1. 4H-SiC [P6₃mc], Nb-for-Si substitution (NbSi), 4H, Si(k) site, neutral charge state, 1 unpaired electron: HSE06 (partly with r2SCAN force constants) + T-matrix (remark: not checked against measurements; leaves out scattering by the defect's spin or reorientation; rough, as its electronic state depends on the k-points; the force constants are rough) lowest resonance frequency in phonon scattering from the phase shifts, including broad resonances 2.4 THz
2. bixbyite In₂O₃, Se-for-O substitution (SeO), q = +4, off-site relaxation to a geometry resembling Se_i + neighboring vacancy: PBEsol (partly with r2SCAN force constants) + T-matrix (remark: not checked against measurements; the defect's scattering is probably a little low; a charged defect's resonance can depend on the cell's size) lowest resonance frequency in phonon scattering from the phase shifts, including broad resonances 1.6 THz
3. 2H-AlN, Mg at an interstitial site (Mgᵢ), defect charge of +2: PBEsol (partly with r2SCAN force constants) + T-matrix (remark: not checked against measurements; the defect's scattering is probably a little low; a charged defect's resonance can depend on the cell's size) lowest resonance frequency in phonon scattering from the phase shifts, including broad resonances 5.5 THz
4. zinc-blende BP, Cr-for-B substitution (CrB), q = +1, 2 unpaired spins: r2SCAN + T-matrix (remark: not checked against measurements; leaves out scattering by the defect's spin or reorientation) lowest resonance frequency in phonon scattering from the phase shifts, including broad resonances 4.2 THz
5. diamond cubic Si, Ni at an interstitial site (Niᵢ), electrically neutral: r2SCAN + T-matrix (remark: not checked against measurements; rough, as an atom is too loosely held to be harmonic) lowest resonance frequency in phonon scattering from the phase shifts, including broad resonances 1.6 THz
6. rock-salt MgO, Ce-for-Mg substitution (CeMg), defect charge of +2: PBEsol (partly with r2SCAN force constants) + T-matrix (remark: not checked against measurements; the defect's scattering is probably a little low; a charged defect's resonance can depend on the cell's size) lowest resonance frequency in phonon scattering from the phase shifts, including broad resonances 4.1 THz
7. zinc-blende GaAs [F-43m], P on Ga's site, neutral: HSE06 (partly with r2SCAN force constants) + T-matrix (remark: not checked against measurements; from a small supercell, whose images affect the defect strongly; the force constants are rough) lowest resonance frequency in phonon scattering from the phase shifts, including broad resonances 1.4 THz
8. zinc-blende AlP, In-for-Al substitution (InAl), electrically neutral: r2SCAN + T-matrix (remark: not checked against measurements) lowest resonance frequency in phonon scattering from the phase shifts, including broad resonances 2.5 THz
9. ZnInGaO₄ [R3m], P-for-O substitution (PO), ordered arrangement assumed, charge q = -1, O-site local environment: 3 × Ga, 1 × Zn: PBEsol (partly with r2SCAN force constants) + T-matrix (remark: not checked against measurements; the defect's scattering is probably a little low; a charged defect's resonance can depend on the cell's size; the real, disordered material conducts heat much less well) lowest resonance frequency in phonon scattering from the phase shifts, including broad resonances 1.9 THz
10. hexagonal GaN, Re-for-Ga substitution (ReGa), q = +2, 2 unpaired spins: HSE06 (partly with r2SCAN force constants) + T-matrix (remark: not checked against measurements; the defect's scattering is probably a little low; a charged defect's resonance can depend on the cell's size; leaves out scattering by the defect's spin or reorientation; from a small supercell, whose images affect the defect strongly) lowest resonance frequency in phonon scattering from the phase shifts, including broad resonances 2.9 THz
11. AlSb [F4̄3m], Cu at an interstitial site (Cuᵢ), defect charge of +1: r2SCAN + T-matrix (remark: not checked against measurements; the defect's scattering is probably a little low; a charged defect's resonance can depend on the cell's size) lowest resonance frequency in phonon scattering from the phase shifts, including broad resonances 1.5 THz
12. beta-Si₃N₄, Ge-for-Si substitution (GeSi), electrically neutral: PBEsol (partly with r2SCAN force constants) + T-matrix (remark: not checked against measurements; this method makes the pure crystal's conductivity far too high) lowest resonance frequency in phonon scattering from the phase shifts, including broad resonances 6.4 THz
13. zinc-blende InAs, Sc-for-In substitution (ScIn), electrically neutral: r2SCAN + T-matrix (remark: not checked against measurements; the host's gap nearly or wholly closes in this functional) lowest resonance frequency in phonon scattering from the phase shifts, including broad resonances 2.3 THz
14. zinc-blende AlAs [F-43m], interstitial P, charge -1: PBEsol (partly with r2SCAN force constants) + T-matrix (remark: not checked against measurements; the defect's scattering is probably a little low; a charged defect's resonance can depend on the cell's size; from a small supercell, whose images affect the defect strongly) lowest resonance frequency in phonon scattering from the phase shifts, including broad resonances 1.8 THz
15. diamond (C), V_C, defect charge of +2: PBEsol (partly with r2SCAN force constants) + T-matrix (remark: not checked against measurements; from a small supercell, whose images affect the defect strongly; a lower structure may have been missed; this charge state may not be the stable one) lowest resonance frequency in phonon scattering from the phase shifts, including broad resonances 18 THz
16. sphalerite ZnTe, Si-for-Zn substitution (SiZn), neutral charge state, relaxed off-site Si, interstitial-vacancy-like configuration: r2SCAN + T-matrix (remark: not checked against measurements) lowest resonance frequency in phonon scattering from the phase shifts, including broad resonances 2.5 THz
17. wurtzite BeO [P6₃mc], V_Be, defect charge of -2: HSE06 (partly with r2SCAN force constants) + T-matrix (remark: not checked against measurements; the defect's scattering is probably a little low; a charged defect's resonance can depend on the cell's size; a lower structure may have been missed; this charge state may not be the stable one) lowest resonance frequency in phonon scattering from the phase shifts, including broad resonances 9.8 THz
18. cubic BAs [F-43m], interstitial N, charge +1: HSE06 (partly with r2SCAN force constants) + T-matrix (remark: not checked against measurements; from a small supercell, whose images affect the defect strongly; rough, as an atom is too loosely held to be harmonic) lowest resonance frequency in phonon scattering from the phase shifts, including broad resonances 3.1 THz
19. alpha-Ga₂O₃ [R3̄c], N-for-O substitution (NO), q = +5, off-site relaxation to a geometry resembling N_i + neighboring vacancy: r2SCAN + T-matrix (remark: not checked against measurements; the defect's scattering is probably a little low; a charged defect's resonance can depend on the cell's size) lowest resonance frequency in phonon scattering from the phase shifts, including broad resonances 2.8 THz
20. monoclinic HfO₂ [P2₁/c], As-for-O substitution (AsO), O_3c site, defect charge +1, As relaxed to an interstitial-like position next to the vacated site: r2SCAN + T-matrix (remark: not checked against measurements; the defect's scattering is probably a little low; a charged defect's resonance can depend on the cell's size; the host's anharmonic force constants fit less well than usual) lowest resonance frequency in phonon scattering from the phase shifts, including broad resonances 2.0 THz
21. zinc-blende GeSi [F-43m], Cd on Si's site, ordered model, charge -2: HSE06 (partly with r2SCAN force constants) + T-matrix (remark: not checked against measurements; the real, disordered material conducts heat much less well) lowest resonance frequency in phonon scattering from the phase shifts, including broad resonances 1.8 THz
22. BN [F4̄3m], As-for-N substitution (AsN), defect charge of +2: HSE06 (partly with r2SCAN force constants) + T-matrix (remark: not checked against measurements; the defect's scattering is probably a little low; a charged defect's resonance can depend on the cell's size; rough, as its electronic state depends on the k-points; the force constants are rough) lowest resonance frequency in phonon scattering from the phase shifts, including broad resonances 6.4 THz
23. α-Al₂O₃ [R3̄c], As-for-Al substitution (AsAl), defect charge of +2: HSE06 (partly with r2SCAN force constants) + T-matrix (remark: not checked against measurements; the defect's scattering is probably a little low; a charged defect's resonance can depend on the cell's size) lowest resonance frequency in phonon scattering from the phase shifts, including broad resonances 11 THz
24. diamond-cubic Ge, B at an interstitial site (Bᵢ), defect charge of -1: HSE06 (partly with r2SCAN force constants) + T-matrix (remark: not checked against measurements; rough, as its electronic state depends on the k-points) lowest resonance frequency in phonon scattering from the phase shifts, including broad resonances 1.7 THz
25. monoclinic ZrO₂ [P2₁/c], B-for-Zr substitution (BZr), q = -1, off-site relaxation to a geometry resembling B_i + neighboring vacancy: PBEsol (partly with r2SCAN force constants) + T-matrix (remark: not checked against measurements; the defect's scattering is probably a little low; a charged defect's resonance can depend on the cell's size; the host's anharmonic force constants fit less well than usual) lowest resonance frequency in phonon scattering from the phase shifts, including broad resonances 5.7 THz